Calculated properties

| Crystal | Symmetry | Case | Theory | Remark | Result |
|---|---|---|---|---|---|
| Ti5Si3 | P63/mcm, No. 193 | vacancy-mediated migration of Sn, on Ti's site, paired with a vacancy of Ti | RPBE on r²SCAN geometries | not checked against measurements | solute–vacancy binding enthalpy at 0 K (positive when the pair is bound) 0.32 eV |
| Cu2O(100) model of the Cu native oxide, with 5.6 bridging OH sites per nm² | - | reaction Ru(chd)(CO)3 → Ru(chd)(CO)2* + CO (Ru(chd)(CO)3 = tricarbonyl(1,3-cyclohexadiene)ruthenium), 1.43 nm² cell | rev-vdW-DF2//r²SCAN+rVV10 | not checked against measurements | ΔE, separated reactants → adsorbed products 0.34 eV; E(separated products) − E(separated reactants) 0.96 eV; ΔE, separated reactants → separated products, annealed surface 0.77 eV; gaseous product desorption energy 0.62 eV |